{"formula": "CaSnF6(1 0 0) surface", "sg": "Fm-3m, #225", "case": "F-terminated, with CaSnF4 beneath, from the bulk band edges", "xc": "HSE06 hybrid DFT", "conduction band minimum below the vacuum level [eV]": 3.57}
{"formula": "Nb2Ru3Ge2", "sg": "R3m", "case": "(01-15) surface, ending in Ge over Ru and Nb, from the bulk band edges", "xc": "HSE06 hybrid DFT", "conduction band minimum below the vacuum level [eV]": 3.96}
{"formula": "CrV3O9", "sg": "C2/c", "case": "(100) surface, ending in half a plane of Cr over O, from the bulk band edges", "xc": "HSE06 hybrid DFT", "conduction band minimum below the vacuum level [eV]": 4.74}
{"formula": "LiSr2Al(CN2)4(1 1 0) surface", "sg": "C2/c, #15", "case": "N-terminated, with LiSrC beneath, from the bulk band edges", "xc": "HSE06 hybrid DFT", "conduction band minimum below the vacuum level [eV]": 0.79}
{"formula": "Zn(BF4)2(0 1 0) surface", "sg": "C2/c, #15", "case": "terminated by 2 F, with 2 B (out of B2F4), 4 F (out of B2F4), 2 F and Zn beneath, from the bulk band edges", "xc": "HSE06 hybrid DFT", "conduction band minimum below the vacuum level [eV]": 3.31}
{"formula": "ThTe2I2(1 1 0) surface", "sg": "C2/m, #12", "case": "I-terminated, with Te beneath, from the bulk band edges", "xc": "r2SCAN+rVV10", "conduction band minimum below the vacuum level [eV]": 5.06}
{"formula": "Mg2TeSe", "sg": "I-42d", "case": "(101) surface, ending in half a plane of Te over Mg, from the bulk band edges", "xc": "r2SCAN+rVV10", "conduction band minimum below the vacuum level [eV]": 3.38}
{"formula": "Zn2P2S6(1 1 0) surface", "sg": "C2/m, #12", "case": "S-terminated, with Zn, S, S and P beneath, from the bulk band edges", "xc": "r2SCAN+rVV10", "conduction band minimum below the vacuum level [eV]": 3.60}
{"formula": "ZnCoPdO4(1 0 1) surface", "sg": "Imma, #74", "case": "terminated by half a plane of Co, with Zn beneath, from the bulk band edges", "xc": "r2SCAN meta-GGA", "conduction band minimum below the vacuum level [eV]": 4.09}
{"formula": "alpha-Sr2V2O7(1 0 0) surface", "case": "terminated by 2 O, with O beneath, from the bulk band edges", "xc": "HSE06 hybrid DFT", "conduction band minimum below the vacuum level [eV]": 3.54}
{"formula": "ZrF4(0 0 1) surface", "sg": "P21/c, #14", "case": "F-terminated, with F and Zr beneath, from the bulk band edges", "xc": "HSE06 hybrid DFT", "conduction band minimum below the vacuum level [eV]": 4.98}
{"formula": "Ag2TiO3(1 1 0) surface", "sg": "C2/c, #15", "case": "Ag-terminated, with O beneath, from the bulk band edges", "xc": "HSE06 hybrid DFT", "conduction band minimum below the vacuum level [eV]": 4.05}
{"formula": "Zn3BeTe4(2 1 0) surface", "sg": "P-43m, #215", "case": "terminated by half a plane of Zn, with Te, Zn (out of ZnBe) and Te beneath, from the bulk band edges", "xc": "HSE06 hybrid DFT", "conduction band minimum below the vacuum level [eV]": 2.44}
{"formula": "Ca2Fe7O11(0 0 1) surface", "sg": "C2/m, #12", "case": "terminated by half a plane of O, with Fe and O beneath, from the bulk band edges", "xc": "HSE06 hybrid DFT", "conduction band minimum below the vacuum level [eV]": 3.54}
{"formula": "TeSeO4(1 5 0) surface", "sg": "Cc, #9", "case": "Se-terminated, with O beneath, from the bulk band edges", "xc": "r2SCAN meta-GGA", "conduction band minimum below the vacuum level [eV]": 3.49}
{"formula": "LiBeSb", "sg": "P63mc", "case": "(10-10) surface, ending in half a plane of Li over BeSb, from the bulk band edges", "xc": "HSE06 hybrid DFT", "conduction band minimum below the vacuum level [eV]": 1.82}
{"formula": "Rb2ZnH4(1 0 0) surface", "sg": "Pnma, #62", "case": "Rb-terminated, with H beneath, from the bulk band edges", "xc": "HSE06 hybrid DFT", "conduction band minimum below the vacuum level [eV]": -0.78}
{"formula": "NaGe2VO6", "sg": "C2/c", "case": "(110) surface, ending in GeO over O, from the bulk band edges", "xc": "r2SCAN+U", "conduction band minimum below the vacuum level [eV]": 4.04}
{"formula": "ZnSbAsO6(10-13) surface", "sg": "P-31c, #163", "case": "terminated by half a plane of O, with SbO2, Zn, SbO2, 2 O and O beneath, from the bulk band edges", "xc": "r2SCAN meta-GGA", "conduction band minimum below the vacuum level [eV]": 5.51}
{"formula": "Sr2YCu2GaO7(4 1 1) surface", "sg": "Ima2, #46", "case": "Sr-terminated, with Cu2O4 (out of Cu2O5) and Y2O beneath, from the bulk band edges", "xc": "HSE06 hybrid DFT", "conduction band minimum below the vacuum level [eV]": 2.97}
{"formula": "Pr2TiO5(2 1 0) surface", "sg": "Pnma, #62", "case": "terminated by 3 O, with 2 O beneath, from the bulk band edges", "xc": "HSE06 hybrid DFT", "remark": "4f levels left out", "conduction band minimum below the vacuum level [eV]": 1.72}
{"formula": "Mg2(BO3)F(1 1 1) surface", "sg": "Pnma, #62", "case": "Mg-terminated, with OF beneath, from the bulk band edges", "xc": "r2SCAN meta-GGA", "conduction band minimum below the vacuum level [eV]": 0.24}
{"formula": "In6MoO12(0001) surface", "sg": "R-3, #148", "case": "terminated by 3 O, with 3 O and 3 In beneath, from the bulk band edges", "xc": "HSE06 hybrid DFT", "conduction band minimum below the vacuum level [eV]": 4.33}
{"formula": "AgMg2InTe4(1 0 1) surface", "sg": "I-42m, #121", "case": "terminated by half a plane of Ag, with Te beneath, from the bulk band edges", "xc": "r2SCAN+rVV10", "conduction band minimum below the vacuum level [eV]": 3.96}
{"formula": "HfSiO4", "sg": "I41/amd", "case": "(101) surface, ending in Hf over 2 O, from the bulk band edges", "xc": "r2SCAN meta-GGA", "conduction band minimum below the vacuum level [eV]": 0.47}
{"formula": "RbScO2(0001) surface", "sg": "R-3m, #166", "case": "terminated by half a plane of Rb, with O beneath, from the bulk band edges", "xc": "HSE06 hybrid DFT", "remark": "The ionisation energy lies outside the usual range, so it may be wrong", "conduction band minimum below the vacuum level [eV]": -3.13}
{"formula": "Ba3MoO6", "sg": "C2/m", "case": "(100) surface, ending in O over Ba, from the bulk band edges", "xc": "HSE06 hybrid DFT", "conduction band minimum below the vacuum level [eV]": 1.28}
{"formula": "Cd2ZnSe3(1 3 2) surface", "sg": "Imm2, #44", "case": "Se-terminated, with Cd2ZnSe beneath, from the bulk band edges", "xc": "HSE06 hybrid DFT", "conduction band minimum below the vacuum level [eV]": 4.46}
{"formula": "BaTeO4(1 0 -2) surface", "sg": "P21/c, #14", "case": "BaO-terminated, with O beneath, from the bulk band edges", "xc": "HSE06 hybrid DFT", "conduction band minimum below the vacuum level [eV]": 2.22}
{"formula": "Cu4CdZnSn2S8", "sg": "P-42m", "case": "(102) surface, ending in half a plane of S over Cu2ZnSnS2, from the bulk band edges", "xc": "r2SCAN meta-GGA", "conduction band minimum below the vacuum level [eV]": 5.12}
{"formula": "21R-SiC(11-20) surface", "sg": "R3m, #160", "case": "SiC-terminated, with SiC beneath, from the bulk band edges", "measured": "SiC (6H, P63mc): electron affinity 3.8 eV", "xc": "HSE06 hybrid DFT", "conduction band minimum below the vacuum level [eV]": 3.77}
{"formula": "FeGa3(1 0 0) surface", "sg": "P42/mnm, #136", "case": "terminated by 2 Ga, with FeGa2 beneath, from the bulk band edges", "xc": "r2SCAN meta-GGA", "conduction band minimum below the vacuum level [eV]": 3.97}